Calculated properties

## low-density amorphous InGaZnO4 (4.75 g/cm³), Ga atom (neighbours O at 1.88, 1.90 and 1.92 Å; nearest metal Ga at 2.81 Å; 1.78 Å from the defect) with the most spin in its sphere at an O vacancy holding two H (charge +1; as H2; the missing O was bonded to 1 Ga and 2 Zn; nearest metals Ga at 1.8 Å, Zn at 2.6 Å, Zn at 2.8 Å, In at 3.1 Å and Ga at 3.7 Å)
r2SCAN results
remark: a learned potential made the glass; the structure isn't a minimum in HSE06; this form is never the stable one in HSE06
s-orbital spin population in the atom's PAW sphere: 0.152 electrons
p component of the local spin magnetization in the PAW sphere: 0.118 electrons
n_d↑ − n_d↓ in the atom's PAW sphere: 0.005 electrons

## amorphous Ga-Zn mixed oxide with a molar Ga-to-Zn ratio of 1:1, H atom (neighbours Zn at 1.67 Å (which has 3 O), Zn at 1.90 Å (4 O); nearest O at 2.24 and 2.54 Å) at interstitial H (charge 0; as H on metal; nearest metals Zn at 1.7 Å, Zn at 1.9 Å, Ga at 3.1 Å, Zn at 3.4 Å and Ga at 3.6 Å)
HSE06 on r2SCAN geometries results
remark: a learned potential made the glass; the structure isn't a minimum in HSE06; this form is never the stable one in HSE06
s-orbital spin population in the atom's PAW sphere: 0.213 electrons